cluster of 3 Rh atoms on pristine, unpassivated wurtzite ZnO(10-10), prior to any reaction with the substrate | rev-vdW-DF2 (remark: the same calculation in r2SCAN+rVV10 missed its lab check) | energy of the heaped or upright form less the flat-lying form: 0.88 eV
4-atom Ag cluster on the W(110) surface, prior to any reaction with the substrate | GGA-PBEsol (remark: the same calculation in r2SCAN+rVV10 missed its lab check) | energy of the heaped or upright form less the flat-lying form: 0.96 eV
a 4-atom Co cluster on bare β-Si3N4(0001), unreacted with the surface | GGA-PBEsol (remark: the same calculation in r2SCAN+rVV10 missed its lab check; an atom lies within the surface; the surface is metastable, as it has a lower form) | energy of the heaped or upright form less the flat-lying form: 0.35 eV
aluminum cluster (n = 5) on a bare alpha-phase Al2O3(0001) substrate, prior to any reaction with the substrate | rev-vdW-DF2 (remark: the same calculation in r2SCAN+rVV10 missed its lab check; the flat form isn't level) | energy of the heaped or upright form less the flat-lying form: -0.10 eV
Mg_3/ML-WSe2 (ML = monolayer), prior to any reaction with the substrate | r²SCAN+rVV10 (remark: this method missed its lab check; the program warned about an electronic state; the heaped form may be barely stable, or a saddle) | energy of the heaped or upright form less the flat-lying form: 0.96 eV
Al_5 on clean MgO(100), prior to any reaction with the substrate | r²SCAN+rVV10 (remark: this method missed its lab check; the program warned about an electronic state) | energy of the heaped or upright form less the flat-lying form: -0.34 eV
Pd_6 on clean GaN(10-10), prior to any reaction with the substrate | GGA-PBEsol (remark: the same calculation in r2SCAN+rVV10 missed its lab check; a larger cell may hold a lower, longer shape) | energy of the heaped or upright form less the flat-lying form: 0.07 eV
Ru_2 on TiN(111) whose next N layer is fully replaced by NH, prior to any reaction with the substrate | GGA-PBEsol (remark: the same calculation in r2SCAN+rVV10 missed its lab check; rests on an intact structure that is metastable against reacting with the surface; an idealized termination) | energy of the heaped or upright form less the flat-lying form: -0.19 eV
4-atom Ni cluster on the Co(0001) surface, prior to any reaction with the substrate | r²SCAN+rVV10 (remark: this method missed its lab check) | energy of the heaped or upright form less the flat-lying form: 1.22 eV
a 4-atom Ru cluster on Cu(100), unreacted with the surface | GGA-PBEsol (remark: the same calculation in r2SCAN+rVV10 missed its lab check; its magnetic state differs between methods) | energy of the heaped or upright form less the flat-lying form: 2.55 eV
a 6-atom Mo cluster on bare α-MoO3(010), unreacted with the surface | HSE06+D3(BJ)//r²SCAN+rVV10 (remark: the same calculation in r2SCAN+rVV10 missed its lab check; an atom lies within the surface; a larger cell may hold a lower, longer shape; the program warned about an electronic state; the flat form isn't level) | energy of the heaped or upright form less the flat-lying form: -1.64 eV
Cu5 cluster on a (101)-oriented α-cristobalite SiO2 substrate with NH2 at an areal density of 4.9 nm⁻², prior to any reaction with the substrate | r²SCAN+rVV10 (remark: this method missed its lab check; may include a change of the surface itself; the surface is metastable, as it has a lower form; the flat form isn't level) | energy of the heaped or upright form less the flat-lying form: -0.58 eV
Pd_2/h-BN monolayer, prior to any reaction with the substrate | r²SCAN+rVV10 (remark: this method missed its lab check) | energy of the heaped or upright form less the flat-lying form: 0.62 eV
5-atom Cu cluster on the Ir(111) surface, prior to any reaction with the substrate | GGA-PBEsol (remark: the same calculation in r2SCAN+rVV10 missed its lab check) | energy of the heaped or upright form less the flat-lying form: 0.85 eV
In_5 on graphene, prior to any reaction with the substrate | r²SCAN+rVV10 (remark: this method missed its lab check) | energy of the heaped or upright form less the flat-lying form: -0.03 eV
5-atom Ag nanocluster on the CH3-capped Si(111) surface, one CH3 per top Si atom, prior to any reaction with the substrate | rev-vdW-DF2 (remark: the same calculation in r2SCAN+rVV10 missed its lab check; the program warned about an electronic state) | energy of the heaped or upright form less the flat-lying form: 0.12 eV
a 4-atom Al cluster on a free monolayer of MoS2, with one top S in 16 missing, unreacted with the surface | r²SCAN+rVV10 (remark: this method missed its lab check; the flat form isn't level) | energy of the heaped or upright form less the flat-lying form: -0.55 eV
4-atom Ni cluster on the Ti(0001) surface, prior to any reaction with the substrate | r²SCAN+rVV10 (remark: this method missed its lab check; the slab's magnetism may be an artefact) | energy of the heaped or upright form less the flat-lying form: 2.04 eV
5-atom Ni cluster on θ-TaN(0001) terminated by one monolayer of NH in the next N positions, prior to any reaction with the substrate | RPBE (remark: the same calculation in r2SCAN+rVV10 missed its lab check; a lower flat form between the capping groups may have been missed; a much lower form may have been missed; rests on an intact structure that is metastable against reacting with the surface; the flat form may be barely stable, or a saddle; an idealized termination) | energy of the heaped or upright form less the flat-lying form: -1.17 eV
a 4-atom Ir cluster on bare monoclinic HfO2(-111), unreacted with the surface | rev-vdW-DF2 (remark: the same calculation in r2SCAN+rVV10 missed its lab check) | energy of the heaped or upright form less the flat-lying form: -0.15 eV
6-atom W cluster on the Al(111) surface, prior to any reaction with the substrate | GGA-PBEsol (remark: the same calculation in r2SCAN+rVV10 missed its lab check; rests on an intact structure that is metastable against reacting with the surface) | energy of the heaped or upright form less the flat-lying form: -0.27 eV
2-atom Co nanocluster on a single-layer 1T-HfS2 nanosheet, prior to any reaction with the substrate | HSE06+D3(BJ)//r²SCAN+rVV10 (remark: the same calculation in r2SCAN+rVV10 missed its lab check; rests on an intact structure that is metastable against reacting with the surface) | energy of the heaped or upright form less the flat-lying form: 1.03 eV
a 6-atom Al cluster on Ru(0001), unreacted with the surface | RPBE (remark: the same calculation in r2SCAN+rVV10 missed its lab check; a much lower form may have been missed; a larger cell may hold a lower, longer shape) | energy of the heaped or upright form less the flat-lying form: 2.74 eV
supported cluster of 3 iridium atoms on bare β-Mo2N(001), prior to any reaction with the substrate | r²SCAN+rVV10 (remark: this method missed its lab check; rests on an intact structure that is metastable against reacting with the surface; the slab's magnetism may be an artefact) | energy of the heaped or upright form less the flat-lying form: 0.16 eV